* Ge$_6$Si$_5$C (P3m1, trigonal), -2.4% (11-20) biaxial strain, out-of-plane dimension fixed: SevenNet-0 (machine-learned potential) E(ε) − E(0) 13.17 meV per atom, average in-plane stress (σ$_{xx}$ + σ$_{yy}$)/2 (tensile > 0) -4.569 GPa
* C, sheet, +1.5% biaxial strain in its plane: rVV10 E(ε) − E(0) 14.49 meV per atom, mean normal membrane stress (tension positive) 5.693 N/m
* Ca$_3$Ag$_3$PAs$_2$ (P-6, hexagonal), (0001) in-plane biaxial strain of +1.2%: r2SCAN+D3(BJ)-ATM E(ε) − E(0) 2.401 meV per atom, average in-plane stress (σ$_{xx}$ + σ$_{yy}$)/2 (tensile > 0) 1.534 GPa
* ScInN$_2$ (C2/m, monoclinic), (001) in-plane biaxial strain of +1.6%: PET-OMAD-S (machine-learned potential) E(ε) − E(0) 7.049 meV per atom, average in-plane stress (σ$_{xx}$ + σ$_{yy}$)/2 (tensile > 0) 5.842 GPa
* CCTO (CaCu$_3$Ti$_4$O$_{12}$), (001) in-plane biaxial strain of -0.75%: SevenNet-0 (machine-learned potential) E(ε) − E(0) 1.367 meV per atom, average in-plane stress (σ$_{xx}$ + σ$_{yy}$)/2 (tensile > 0) -2.846 GPa
* TaSiC$_2$ (Pm, monoclinic), (001) in-plane biaxial strain of -2%: MACE-MPA-0 (machine-learned potential) E(ε) − E(0) 9.486 meV per atom, average in-plane stress (σ$_{xx}$ + σ$_{yy}$)/2 (tensile > 0) -6.154 GPa
* LiBr, 2D slab, under an in-plane biaxial strain of +0.8%: PBE+D4 E(ε) − E(0) 0.405 meV per atom, mean normal membrane stress (tension positive) 0.255 N/m
* wurtzite InP (P63mc), +2% uniaxial strain along [0001]: r²SCAN E(ε) − E(0) 3.793 meV per atom, uniaxial stress σ (positive in tension) 2.364 GPa
* Hf2CN (R-3m), +0.75% uniaxial strain along [0001]: SevenNet-l3i5 (machine-learned potential) E(ε) − E(0) 0.690 meV per atom, uniaxial stress σ (positive in tension) 2.439 GPa
* Co$_3$Pt$_2$Cu$_3$ (P-4m2, tetragonal), +0.75% strain applied along the [001] axis: MACE-MPA-0 (machine-learned potential) E(ε) − E(0) 0.266 meV per atom, uniaxial stress σ (positive in tension) 0.903 GPa
* MgCdSn$_2$O$_6$ (R3, rhombohedral), (0001) in-plane biaxial strain of -2%: SevenNet-l3i5 (machine-learned potential) E(ε) − E(0) 9.811 meV per atom, average in-plane stress (σ$_{xx}$ + σ$_{yy}$)/2 (tensile > 0) -6.359 GPa
* ScCu$_2$PS$_2$ (I4/mmm, tetragonal), -1% strain applied along the [100] axis: PET-OMAD-S (machine-learned potential) E(ε) − E(0) 0.541 meV per atom, uniaxial stress σ (positive in tension) -0.960 GPa
* Co$_2$P (Pnma, orthorhombic), -2.25% strain applied along the [001] axis: SevenNet-0 (machine-learned potential) E(ε) − E(0) 3.061 meV per atom, uniaxial stress σ (positive in tension) -4.132 GPa
* HfTe$_5$ (Cmcm, orthorhombic), (010) in-plane biaxial strain of -2%: PBE+D3(BJ) E(ε) − E(0) 9.275 meV per atom, average in-plane stress (σ$_{xx}$ + σ$_{yy}$)/2 (tensile > 0) -2.209 GPa
* WMoO6 (P4cc), -2.4% biaxial strain in the (001) plane, other dimensions held: MACE-MPA-0 (machine-learned potential) E(ε) − E(0) 9.903 meV per atom, average in-plane stress (σ$_{xx}$ + σ$_{yy}$)/2 (tensile > 0) -4.847 GPa
* hcp Cu, (0001) in-plane biaxial strain of -1.6%: MEAM (force field) E(ε) − E(0) 5.912 meV per atom, average in-plane stress (σ$_{xx}$ + σ$_{yy}$)/2 (tensile > 0) -5.278 GPa
* MoSe2, sheet, +3% biaxial strain in its plane: GFN1-xTB (tight binding) E(ε) − E(0) 16.68 meV per atom, mean normal membrane stress (tension positive) 2.585 N/m
* L10 NiFe, +1% strain along the [100] axis, no transverse cell relaxation: EAM (force field) E(ε) − E(0) 1.629 meV per atom, uniaxial stress σ (positive in tension) 4.956 GPa
* 33R-SiC, +1.6% strain along the [0001] axis, no transverse cell relaxation: PET-OMAD-S+D3(BJ) (machine-learned potential) E(ε) − E(0) 4.323 meV per atom, uniaxial stress σ (positive in tension) 8.330 GPa
* NaNdS$_2$ (R-3m, rhombohedral), (0001) in-plane biaxial strain of -1%: PET-OMat-S+D3(BJ) (machine-learned potential) E(ε) − E(0) 1.683 meV per atom, average in-plane stress (σ$_{xx}$ + σ$_{yy}$)/2 (tensile > 0) -1.146 GPa
* HfZrO$_4$ (P-4m2, tetragonal), (100) in-plane biaxial strain of +1.5%: r²SCAN E(ε) − E(0) 4.280 meV per atom, average in-plane stress (σ$_{xx}$ + σ$_{yy}$)/2 (tensile > 0) 3.918 GPa
* Cr3WMo2N6 (Cm), -3% uniaxial strain along [010], other dimensions held: SevenNet-l3i5 (machine-learned potential) E(ε) − E(0) 11.38 meV per atom, uniaxial stress σ (positive in tension) -14.07 GPa
* La$_2$Bi (I4/mmm, tetragonal), (001) in-plane biaxial strain of +2.25%: MACE-MPA-0 (machine-learned potential) E(ε) − E(0) 8.241 meV per atom, average in-plane stress (σ$_{xx}$ + σ$_{yy}$)/2 (tensile > 0) 1.622 GPa
* RhNiAl$_2$ (P4/mmm, tetragonal), +2.4% strain applied along the [001] axis: MACE-MPA-0 (machine-learned potential) E(ε) − E(0) 3.500 meV per atom, uniaxial stress σ (positive in tension) 3.528 GPa
* Ti$_2$NbVN$_4$ (R3m, rhombohedral), (10-10) in-plane biaxial strain of +3%: MACE-MPA-0 (machine-learned potential) E(ε) − E(0) 20.92 meV per atom, average in-plane stress (σ$_{xx}$ + σ$_{yy}$)/2 (tensile > 0) 11.52 GPa
* 18R-ZnS (R3m, rhombohedral), +0.5% strain applied along the [0001] axis: PET-MAD-S 1.6 (machine-learned potential) E(ε) − E(0) 0.191 meV per atom, uniaxial stress σ (positive in tension) 0.612 GPa
* Ge3Si5 (P3m1), -0.5% biaxial strain in the (0001) plane: Tersoff (force field) E(ε) − E(0) 0.642 meV per atom, average in-plane stress (σ$_{xx}$ + σ$_{yy}$)/2 (tensile > 0) -1.012 GPa
* NbWCo4 (F-43m), +3% uniaxial strain along [001]: MACE-MPA-0 (machine-learned potential) E(ε) − E(0) 7.016 meV per atom, uniaxial stress σ (positive in tension) 5.968 GPa
* MgCd2ZnSe4 (I-4), +2.4% biaxial strain in the (001) plane, other dimensions held: PET-OMat-S (machine-learned potential) E(ε) − E(0) 9.438 meV per atom, average in-plane stress (σ$_{xx}$ + σ$_{yy}$)/2 (tensile > 0) 2.186 GPa
* MgZnO$_2$ (R3m, rhombohedral), +2.4% strain applied along the [11-20] axis: DFT-LDA E(ε) − E(0) 2.372 meV per atom, uniaxial stress σ (positive in tension) 2.672 GPa
* BiIn$_2$SbTe$_6$, 2D slab, uniaxially strained by +1% along a shortest lattice vector: GGA-PBE E(ε) − E(0) 0.436 meV per atom, uniaxial stress (tension positive) 0.299 N/m
* ZrGeO4 (I-4m2), +1.5% biaxial strain in the (110) plane: DFT-LDA E(ε) − E(0) 3.630 meV per atom, average in-plane stress (σ$_{xx}$ + σ$_{yy}$)/2 (tensile > 0) 3.353 GPa